According to r2SCAN+rVV10, vanadium incorporated on the As sublattice in monoclinic As2Se3 [C2/m, #12] (on the 4i site with 6 Se neighbours at a mean 2.68 Å) has a local moment on the V atom (charge 0, in its PAW sphere) of 1.94 μB, a local moment on the V atom (charge -1, in its PAW sphere) of 2.43 μB, a local moment on the V atom (charge -2, in its PAW sphere) of 2.12 μB and a local moment on the V atom (charge -3, in its PAW sphere) of 2.39 μB.

At the r2SCAN level, vanadium incorporated on the Si sublattice in orthorhombic Si2CN4 [Aea2, #41] shows a local moment on the V atom (charge -2, in its PAW sphere) of 2.50 μB.